At the r2SCAN+rVV10 level, the (110) surface of FeW3 (space group Fm-3m) (8.7 Å film) shows a magnetic moment per atom of 0.52 μB/atom.
At the r²SCAN level, Ba5Ga2Sb (space group Fmmm) shows an electronic DOS in a window of about ±0.4 eV centered on the Fermi energy of 0.858 states/eV per atom.
At the PET-OMAD-S (machine-learned potential) level, HfMg2Zn3 (space group P4/mmm) (remark: without LO-TO splitting) shows a highest phonon wavenumber at q = 0 (without LO–TO splitting) of 235 1/cm.
At the r²SCAN level, substitutional Mo on the Fe site (next to 8 Fe) in D03 triiron silicide (1 in every 24 substituted) shows a lattice parameter along the a axis of 5.636 angstrom, a mean dopant-site bond length (CN = 8) of 2.476 angstrom and a change in cell volume per atom of 0.665 %.
At the MS1 level, AlBaPdZn (space group R3m) shows an electronic DOS in a window of about ±0.4 eV centered on the Fermi energy of 0.667 states/eV per atom.
According to SCAN+rVV10, a neutral Si monovacancy (next to 5 Hf, 1 Mo and 3 Ta) in Hf2MoSi2Ta (space group Pmn21) (relative to the pure elements, supercell of 24 atoms) (remark: doubtful: it includes the strain energy of another functional's geometry) has an energy of formation of 4.39 eV.
At the HSE level, the NTa3Zn2(001) surface (space group P4132) (film thickness 6.9 Å) (remark: doubtful: the run may have ended in a false, metastable or unconverged electronic or spin state) shows an electron work function of 4.06 eV.
At the GGA-PBEsol level, the (100) surface of Ca2PtO4 (space group Pbam) (14.3 Å film) shows an ionisation energy of 4.16 eV.
At the HSE06+D3(BJ) level, a substitutional Cl atom (site 3 of 4) in I (iodine) (space group C2) (1 in every 24 substituted) shows a calculated largest energy gap near the Fermi level of 1.397 eV and a calculated energy separation between the highest filled and lowest empty states of 1.397 eV. Measurements on undoped I (phase not stated) find a band gap of 1.3 eV (approximate).
According to r²SCAN, a neutral Zn interstitial in Co2YZn (space group R3m) (32 atoms/cell) has a largest atomic shift in the host crystal of 2.764 angstrom.
At the GGA-PBEsol level, a neutral Ta-on-Zr antisite defect (site 3 of 3) in C5TaWZr3 (space group Cm) (30 atoms/cell) shows an electronic DOS in a window of about ±0.4 eV centered on the Fermi energy of 0.276 states/eV per atom.
At the vdW-DF2 level, Pd4Sc2Zn3 (space group C2/m) (remark: doubtful: it includes the strain energy of another functional's geometry) shows an E_f of -0.66 eV/atom.
At the LDA level, the (010) surface of B4P2AsSb (space group Cm) (8.4 Å film) shows an ionisation energy of 5.30 eV.
At the PBEsol+SOC level, a (0001) film of CoPd (about 8 Å thick ({111} on the underlying cubic axes), with Ag for the outermost Pd) shows an electron work function of 4.71 eV.
According to B1WC, HgMgPb2Se4 (space group I-42m) has a calculated electronic band gap of 1.23 eV.
At the rVV10 level, a sheet of MoVSeTe3 (space group C2/m) (1 layer) shows an E_f of -0.16 eV/atom.
At the GGA-PBEsol level, F6LaNaSr (space group P3) shows a lattice parameter along the a axis of 6.179 angstrom and a c of 3.806 angstrom.
At the r²SCAN level, the C4HfMoZr2(11-20) surface (space group R3m) (film thickness 4.8 Å) (remark: doubtful) shows an electronic DOS in a window of about ±0.2 eV centered on the Fermi energy of 0.453 states/eV per atom.
According to GGA-PBEsol, substitutional Zr on the Np site in NpSb2Y (space group P4/mmm) (1 in every 8 substituted) has a substitution energy of -1.45 eV.
According to WC, the AuGa2(111) surface (space group Fm-3m) (film thickness 14.0 Å) has an electronic DOS in a window of about ±0.2 eV centered on the Fermi energy of 0.380 states/eV per atom.
At the HSE level, the AgLa2Mg4Pt(010) surface (space group Amm2) (film thickness 6.6 Å) shows an electronic DOS in a window of about ±0.2 eV centered on the Fermi energy of 0.538 states/eV per atom.
At the HISS level, a neutral Hf monovacancy (site 3 of 4) in Hf4S9TeV (space group P3m1) (45 atoms/cell) shows a total magnetization of the cell of 4.777 μ_B and a largest on-site spin moment of 1.825 μ_B.
According to GGA-PBEsol, the AlAsIn4Sb4(010) surface (space group Imm2) (film thickness 9.0 Å) has a calculated minimum vertical band gap of 0.630 eV.
At the r2SCAN+SOC level, substitutional Pt on the Rh site in Ir4Nb5Rh (space group P4/mmm) (1 in every 4 substituted) shows an electronic DOS in a window of about ±0.4 eV centered on the Fermi energy of 0.798 states/eV per atom.